First-principles data

(001)-oriented triclinic Fe₇Co₄Ga surface (No. 2)
functional: the study of adsorption in BEEF-vdW (on RPBE's structures)
spread of the adsorption energy of H over BEEF-vdW's ensemble: 0.07 eV
spread of the adsorption energy of Cl over BEEF-vdW's ensemble: 0.14 eV
spread of the adsorption energy of H less that of Cl over BEEF-vdW's ensemble: 0.15 eV

triclinic KGaH₄P₄O₁₄ (No. 2)
functional: r²SCAN+rVV10
net magnetic moment: 0.00 μB per atom

rhombohedral Sm₃ErO₆ (No. 148)
functional: r²SCAN
shear modulus: 59 GPa
Young's modulus: 155 GPa

SrSc2O4 (Pnma), (100) surface
functional: r²SCAN
surface energy: 1.21 J/m²

triclinic Li₄FeNbW₂O₁₂ (No. 1)
functional: r²SCAN+U
density: 5.97 g/cm³
energy above competing phases: 26 meV/atom

Mo2N (I41/amd)
functional: PBEsol
shear modulus: 114 GPa
Young's modulus: 306 GPa
lab value: Mo2N (fcc, Fm-3m): Young's modulus 401 GPa (film, nanoindentation)

rhombohedral Cd₂FeSbO₆ (No. 146)
functional: r²SCAN+U
net magnetic moment: 0.00 μB per atom

Sc6Fe2In (Immm)
functional: r²SCAN
density: 4.36 g/cm³
energy above competing phases: 56 meV/atom
cohesive energy: 4.16 eV/atom
states at Fermi level: 0.82 per eV per atom